Computed values

| Compound | System | Method | Remark | Initial-state contribution to the Zn 1s binding energy shift from the average over Zn atoms in the defect-free film [eV] | Defect-induced initial-state shift in the Zn 1s binding energy of the same atom [eV] |
|---|---|---|---|---|---|
| amorphous In-Ga-Zn oxide (In:Ga:Zn = 1:3:2) | Zn atom (with a share of the trapped electrons; neighbours O at 1.99, 2.03 and 2.18 Å; nearest metal In at 2.72 Å; 1.41 Å from the defect) at an O vacancy (charge 0; the missing O was bonded to 2 In and 2 Zn; nearest metals Zn at 1.4 Å, In at 1.8 Å, Zn at 2.3 Å, In at 3.1 Å and Zn at 3.2 Å) | r2SCAN | not checked against measurements; a learned potential made the glass; with the core hole its sign may differ | 0.87 | 0.53 |
| amorphous Ga-Zn oxide (Ga:Zn = 1:2) | Zn atom (bonded to 4 O; 3.67 Å from the defect) at an O vacancy holding one H (charge +1; as H on metal; the missing O was bonded to 1 Ga and 3 Zn; nearest metals Ga at 1.7 Å, Zn at 2.2 Å, Zn at 2.3 Å, Zn at 2.6 Å and Zn at 3.4 Å) | r2SCAN | not checked against measurements; a learned potential made the glass; without the cell's charged background, about 0.2 eV higher per unit of positive charge; with the core hole its sign may differ | -0.09 | 0.01 |
| amorphous In-Ga-Zn oxide (In:Ga:Zn = 1:1:4) | Zn atom (bonded to 4 O; 2.82 Å from the defect) at interstitial H (charge -1; as H on metal; nearest metals Zn at 1.7 Å, In at 2.0 Å, Zn at 2.8 Å, In at 3.3 Å and Zn at 3.4 Å) | r2SCAN | not checked against measurements; a learned potential made the glass; usually not the lowest form at this charge; without the cell's charged background, about 0.2 eV higher per unit of positive charge; with the core hole its sign may differ | -0.39 | -0.03 |
| a-InGaZnO (In:Ga:Zn = 2:1:3) | Zn atom (bonded to 4 O; 2.98 Å from the defect) at interstitial H (charge -1; as a hydroxyl; nearest metals Zn at 2.5 Å, Ga at 2.7 Å, Zn at 2.7 Å, In at 2.9 Å and In at 2.9 Å) | r2SCAN | not checked against measurements; a learned potential made the glass; it may ionize in a larger cell; metals trap two of the electrons, and in HSE06 such forms are almost never as stable as charge +1; includes a lasting rearrangement of the glass; without the cell's charged background, about 0.2 eV higher per unit of positive charge; with the core hole its sign may differ | 0.03 | 0.13 |